Calculated properties

r2SCAN run on rhombohedral Mo2(SO4)3 [R-3] finished: magnetic moment per atom = 0.0 μ_B/atom
r2SCAN+rVV10 run on orthorhombic NiMn2P3O9F3 [Cmc2_1] finished: magnetic moment per atom = 0.0 μ_B/atom